DFT results

According to PBE+D3(BJ), VSbCl (P3m1) (remark: not the ground state) has an enthalpy of formation of -0.45 eV/atom.
According to MACE-MPA-0+D3(BJ) (machine-learned potential), ordered MoS₁.₅Se₀.₅ (#164) (5% unlike-species pairs, P3̄m1 ordering) has an enthalpy of formation of -0.91 eV/atom.
According to DFT-LDA, ordered Hg₀.₅Zn₀.₅Se (#156) has an enthalpy of formation of -0.39 eV/atom.
According to DFT (r2SCAN), Ga₂NAs (#8) (remark: doubtful: it includes the strain energy of another functional's geometry) has an enthalpy of formation of -0.31 eV/atom.
At the PBE+U level, Co2TiO5 (Cmcm) shows an enthalpy of formation of -2.04 eV/atom.
According to AM05, Li₂FeCoO₄ (#119) (remark: doubtful: it includes the strain energy of another functional's geometry) has an enthalpy of formation of -1.55 eV/atom.
At the r²SCAN+D3(BJ) level, Hg2ZnTe3 (C2) (remark: doubtful: it includes the strain energy of another functional's geometry) shows an enthalpy of formation of -0.24 eV/atom.
According to MACE-MPA-0 (machine-learned potential), Pd₈In₃Sn (#187) has an enthalpy of formation of -0.50 eV/atom.